Calculated properties

Compound  Symmetry  System  Method  Remark  Reciprocal of the direction-averaged inverse hole effective mass [m₀]
NaLiLuSbS4  P2/m  -  revTPSS  -  0.361
CO2  Pbcn  at 2 GPa  DFT (LDA)  doubtful  2.643